Calculated properties

compound; space group; system; functional; result; experimental value
C; Fd-3m; -3% biaxial strain in the (001) plane, other dimensions held; PBE; "hole conductivity effective mass (directional harmonic mean) 0.331 mₑ; strain energy 41.24 meV/atom; half-trace of the in-plane stress tensor (compression negative) -39.88 GPa"; unstrained C (diamond, Fd-3m): hole mass 0.75 m_e (Hall effective mass)
Heusler Pd2MnGe; Fm-3m, No. 225; +3% biaxial strain in the (001) plane; CHGNet 0.3.0 (machine-learned potential); "strain energy -4.430 meV/atom; half-trace of the in-plane stress tensor (compression negative) -0.590 GPa"; -
TaNiSi; F-43m; -; PBEsol; "density of electronic states g(E) within roughly 0.2 eV on either side of the Fermi level 0.718 states/eV per atom; Fermi velocity averaged over the Fermi surface 3.861 10⁵ m/s; Voigt–Reuss–Hill shear modulus 78.91 GPa; Young's modulus (Voigt–Reuss–Hill average) 209.5 GPa; elastic constant C11 304.7 GPa; elastic constant C12 151.8 GPa"; -
HgCdSeTe; P3m1, No. 156; -; PBE; "cell length a 4.545 Å; lattice constant c 7.444 Å; mass density 6.479 g/cm³; mean NN distance 2.750 Å"; -